Simulation summary

r²SCAN run on Ca6Ir6AlGa2 in Immm finished: V/N = 20.5 Å^3/atom
r²SCAN run on Hf2CrN3 in P-3m1, Al_Cr defect, site fraction 1/8 finished: cell parameter a = 3.144 Å, cell parameter along the c axis = 14.93 Å, average distance from the impurity site to the 6 nearest atoms = 2.084 Å, volume change per atom = -0.140 %
GGA-PBEsol run on Sc5Ir4In(110) slab in P4/mmm, film thickness 4.4 Å finished: surface energy per unit area = 1.61 J/m^2
GGA-PBEsol run on BaCdO2(001) slab in Pnma, film thickness 6.0 Å finished: ionization potential = 5.39 eV
r²SCAN run on Ta4Ga2C, (100) film, about 7 Å thick (on the ordered crystal's own axes), with Zr for the outermost Ta finished: work function Φ = 3.93 eV
HSE run on Sc4N2Se3 in C2/m, O_N defect, site fraction 1/6 finished: theoretical largest gap near EF = 1.884 eV, theoretical E_LUMO − E_HOMO = 0.000 eV
HSE run on Ba2PdZn3Ga4 in P-4m2, neutral Pd_Zn defect (4-fold site), relative to the pure elements, supercell of 30 atoms (remark: doubtful: it includes the strain energy of another functional's geometry) finished: defect formation enthalpy ΔHf = -1.11 eV
BLYP+U run on Cu2ZnBr4 in P-42m finished: hole conductivity effective mass (directional harmonic mean) = 1.084 m₀